## Mg5S4Te in I-4m2
DFT (PBE) results
density: 2.504 g/cm³
mean distance to the nearest neighbour: 2.510 Å
lattice constant a: 4.159 Å
lattice constant c: 28.93 Å
mean distance from the Mg site to its 4 nearest neighbours: 2.537 Å

## TaNbO5 in P2/m, under biaxial strain of -1.5% in the (010) plane
HSE06@PBE results
remark: doubtful: the step to a band edge, which was taken from another method's bands, may not hold here
calculated band gap: 3.7 eV

## zincblende aluminium arsenide in F-43m, strained +4.5% in shear between [001] and [110]
DFT (PBE) results
hole mass (harmonic mean over directions): 0.229 m_e
energy relative to the unstrained cell: 7.619 meV/atom
shear stress: 2.302 GPa

## PbSn4S5 in I4/mmm
PET-MAD-S 1.6 (machine-learned potential) results
energy of formation: -0.5 eV/atom